Within ωB97X-D3(BJ), gaseous NH⁻ (doublet, anion of: imidogen) is found to have a Hirshfeld charge on the N atom of -0.93 e, a Hirshfeld charge on the H atom of -0.07 e, a Hirshfeld spin population on the N atom of 0.95 and a Hirshfeld spin population on the H atom of 0.05.
Within ωB97X-D3(BJ), gaseous NO2⁻ (singlet, anion of: nitrogen dioxide) is found to have a Hirshfeld charge on the N atom of -0.14 e and a Hirshfeld charge on each O atom of -0.43 e.
Within ωB97X-D3(BJ), gaseous NS⁺ (singlet, cation of: nitrogen monosulfide) is found to have a Hirshfeld charge on the N atom of 0.15 e and a Hirshfeld charge on the S atom of 0.85 e.
Within ωB97X-D3(BJ), gaseous NBr⁺ (doublet, cation of: nitrogen monobromide) is found to have a Hirshfeld charge on the N atom of 0.21 e, a Hirshfeld charge on the Br atom of 0.79 e, a Hirshfeld spin population on the N atom of 0.81 and a Hirshfeld spin population on the Br atom of 0.19.
gaseous NCO (name: the neutral radical of the isocyanato ligand) was studied in ωB97X-D3(BJ), where its Hirshfeld charge on the N atom equals -0.15 e, its Hirshfeld charge on the C atom equals 0.26 e, its Hirshfeld charge on the O atom equals -0.11 e, its Hirshfeld spin population on the N atom equals 0.64, its Hirshfeld spin population on the C atom equals 0.07 and its Hirshfeld spin population on the O atom equals 0.29.
Within ωB97X-D3(BJ), gaseous NI (name: nitrogen monoiodide) is found to have a Hirshfeld charge on the N atom of -0.14 e, a Hirshfeld charge on the I atom of 0.14 e, a Hirshfeld spin population on the N atom of 1.64 and a Hirshfeld spin population on the I atom of 0.36.
gaseous NHCl2 (name: dichloroamine) was studied in ωB97X-D3(BJ), where its Hirshfeld charge on the N atom equals -0.13 e, its Hirshfeld charge on the H atom equals 0.14 e and its Hirshfeld charge on each Cl atom equals -0.01 e.
Within ωB97X-D3(BJ), gaseous NF2Cl⁺ (doublet, cation of: chlorodifluoroamine) is found to have a Hirshfeld charge on the N atom of 0.28 e, a Hirshfeld charge on each F atom of 0.14 e, a Hirshfeld charge on the Cl atom of 0.43 e, a Hirshfeld spin population on the N atom of 0.52, a Hirshfeld spin population on each F atom of 0.12 and a Hirshfeld spin population on the Cl atom of 0.23.
gaseous NH2Br⁻ (doublet, in loosely held pieces, anion of: bromoamine) was studied in ωB97X-D3(BJ), where its Hirshfeld charge on the N atom equals -0.30 e, its Hirshfeld charge on each H atom equals 0.09 e, its Hirshfeld charge on the Br atom equals -0.87 e, its Hirshfeld spin population on the N atom equals 0.91, its Hirshfeld spin population on each H atom equals 0.05 and its Hirshfeld spin population on the Br atom equals 0.00.
gaseous NCO⁺ (triplet, cation of: the neutral radical of the isocyanato ligand) was studied in ωB97X-D3(BJ), where its Hirshfeld charge on the N atom equals 0.31 e, its Hirshfeld charge on the C atom equals 0.52 e, its Hirshfeld charge on the O atom equals 0.17 e, its Hirshfeld spin population on the N atom equals 1.52, its Hirshfeld spin population on the C atom equals 0.10 and its Hirshfeld spin population on the O atom equals 0.38.
gaseous NH2⁺ (triplet, cation of: amino radical) was studied in ωB97X-D3(BJ), where its Hirshfeld charge on the N atom equals 0.39 e, its Hirshfeld charge on each H atom equals 0.31 e, its Hirshfeld spin population on the N atom equals 1.85 and its Hirshfeld spin population on each H atom equals 0.08.